Calculations on Rh(CH2CHCH2)(CH2CHCH)(ads) → Rh(CH2CHCH2)(ads) + CH2CHCH(ads) on Rh(111) with harmonic transition-state theory on rev-vdW-DF2 (remark: this method missed its lab check on barriers; the saddle has no imaginary mode on a rigid slab) yield a log10 of the forward rate constant in s⁻¹ at 200 °C of 9.1, a log10 of the forward rate constant in s⁻¹ at 300 °C of 9.8, a log10 of the forward rate constant in s⁻¹ at 400 °C of 10.4 and a log10 of the site-normalized backward rate constant in s⁻¹ at unit coverages, 300 °C of 12.3.

Calculations on N2H4* → 2 NH2* on NH-precovered Ru(0001) (5.9 NH/nm²) (1.02 nm² cell) with RPBE//rev-vdW-DF2 (remark: not checked against measurements; the layer rearranges into a lower form than its reference) yield an energy change of the surface reaction, each species adsorbed on its own of -1.65 eV.